Sn2PbSi (P-4m2) (with the lattice vectors of Sn2GeSi) was studied in PET-MAD-S 1.6 (machine-learned potential), where its lowest zone-center optical phonon frequency (negative if imaginary) equals -30.11 cm-1.
Within SevenNet-l3i5 (machine-learned potential), GeSi3 (Fmm2) (-1% uniaxial strain along [001]) is found to have a lowest zone-center optical phonon frequency (negative if imaginary) of 152.2 cm-1.
Within DFT-PBE, TiSiC2 (R3m) (uniaxial strain ε = -1% along [0001]) is found to have a lowest zone-center optical phonon frequency (negative if imaginary) of 171.7 cm-1.
Fe3CoPdNi (P4mm) was studied in MACE-MPA-0 (machine-learned potential), where its lowest zone-center optical phonon frequency (negative if imaginary) equals 85.29 cm-1.
NiV2 (Fm-3m) was studied in DFT (LDA), where its lowest zone-center optical phonon frequency (negative if imaginary) equals 231.2 cm-1.
CsLiNb2O6 (R32) was studied in SevenNet-0 (machine-learned potential), where its lowest zone-center optical phonon frequency (negative if imaginary) equals -263.9 cm-1.
Within DFT-PBE, willemite-II Si3N4 (uniaxial strain ε = +2% along [001]) is found to have a lowest zone-center optical phonon frequency (negative if imaginary) of 274.8 cm-1, a mean electronic dielectric constant ε_∞ of 4.712, a directionally averaged long-wavelength refractive index of 2.171 and a n_e − n_o of 0.011. When unstrained Si3N4 (amorphous, noncrystalline) is measured, the refractive index is 2.066 (at 413.3 nm). When unstrained Si3N4 (phase not stated) is measured, the electronic permittivity is 4.
ordered GaTe0.5Se0.5 (P-6m2) (at a pressure of 4 GPa) was studied in PBE+D3(BJ), where its lowest zone-center optical phonon frequency (negative if imaginary) equals 32.99 cm-1.
Within DFT-r2SCAN, rutile SnO2 (P42/mnm) (+1.5% biaxial strain in the (110) plane) is found to have a lowest zone-center optical phonon frequency (negative if imaginary) of 133.8 cm-1.
Within PET-MAD-S 1.6+D3(BJ) (machine-learned potential), 3R-MoS2 is found to have a lowest zone-center optical phonon frequency (negative if imaginary) of 261.5 cm-1.
Within Tersoff (force field), BCT-ZnO (at a pressure of 3 GPa) is found to have a lowest zone-center optical phonon frequency (negative if imaginary) of -294.3 cm-1.
wurtzite ZnSe (P63mc) was studied in DFT-PBEsol, where its lowest zone-center optical phonon frequency (negative if imaginary) equals 54.65 cm-1.
Within DFT-PBE, SrCaNCl (R3m) (ε_biax = +3.6% in the (0001) plane, all other strains zero) is found to have a lowest zone-center optical phonon frequency (negative if imaginary) of 90.35 cm-1 and a mean electronic dielectric constant ε_∞ of 4.618.
Ti2PdZn (P4/mmm) (ε_biax = -3% in the (001) plane, all other strains zero) was studied in DFT-PBEsol, where its lowest zone-center optical phonon frequency (negative if imaginary) equals 130.0 cm-1.
SnGeSi2O8 (P3) was studied in MACE-MPA-0 (machine-learned potential), where its lowest zone-center optical phonon frequency (negative if imaginary) equals -64.07 cm-1.
Within DFT-PBE, cubic Li3Bi is found to have a lowest zone-center optical phonon frequency (negative if imaginary) of 160.0 cm-1.
Within PET-MAD-S 1.6 (machine-learned potential), TiSnS4 (Imma) is found to have a lowest zone-center optical phonon frequency (negative if imaginary) of 57.58 cm-1.
Within PET-OMat-S (machine-learned potential), W2PtNi (Pmmm) ((001) biaxial strain, ε = +0.5%) is found to have a lowest zone-center optical phonon frequency (negative if imaginary) of 72.90 cm-1.
Within PET-OMat-S (machine-learned potential), RuCoAl2 (P4/mmm) (at a pressure of 9 GPa) is found to have a lowest zone-center optical phonon frequency (negative if imaginary) of 189.9 cm-1.
Within DFT-PBEsol, WC-type MoP ((0001) biaxial strain, ε = +2.4%) is found to have a lowest zone-center optical phonon frequency (negative if imaginary) of 384.6 cm-1.
Within PET-MAD-S 1.6 (machine-learned potential), cuprite (Cu2O) (uniaxial strain ε = -3% along [111]) is found to have a lowest zone-center optical phonon frequency (negative if imaginary) of 57.70 cm-1.
Within DFT-PBE, AuB3O6 (C2) (with the lattice vectors of LaB3O6) is found to have a lowest zone-center optical phonon frequency (negative if imaginary) of 80.91 cm-1.
An ultrathin sheet of HfSSe (uniaxially strained by +3.2% along a shortest lattice vector, transverse dimensions unchanged) was studied in MACE-MPA-0 (machine-learned potential), where its lowest zone-center optical phonon frequency (negative if imaginary) equals 106.0 cm-1.
Within DFT (LDA), Y2PbSnO6 (R-3) is found to have a lowest zone-center optical phonon frequency (negative if imaginary) of 74.71 cm-1.
InGaN2 (P3m1) was studied in DFT (LDA), where its lowest zone-center optical phonon frequency (negative if imaginary) equals 106.4 cm-1.
LuPdZnAl (F-43m) was studied in MACE-MPA-0 (machine-learned potential), where its lowest zone-center optical phonon frequency (negative if imaginary) equals 77.49 cm-1.
HfMoSe5 (I4mm) was studied in DFT-PBE, where its lowest zone-center optical phonon frequency (negative if imaginary) equals -33.21 cm-1.
Within CHGNet 0.3.0 (machine-learned potential), Mo2O3S3 (C2/m) (remark: doubtful: it relaxed to a cell whose proportions differ from the given one's by over 8%) is found to have a lowest zone-center optical phonon frequency (negative if imaginary) of -241.4 cm-1.
α-quartz SiO2 (ε_biax = +2% in the (0001) plane, all other strains zero) was studied in BKS (force field), where its lowest zone-center optical phonon frequency (negative if imaginary) equals 157.7 cm-1.
Within SevenNet-0+D3(BJ) (machine-learned potential), LaSi2TaO8 (I-4m2) (at a pressure of 5 GPa) is found to have a lowest zone-center optical phonon frequency (negative if imaginary) of 45.31 cm-1.
Within DFT-PBEsol, SnGe2O6 (C222) is found to have a lowest zone-center optical phonon frequency (negative if imaginary) of -114.7 cm-1.
Within DFT-r2SCAN, ThCr2Si2-type YIr2Si2 is found to have a lowest zone-center optical phonon frequency (negative if imaginary) of 108.8 cm-1.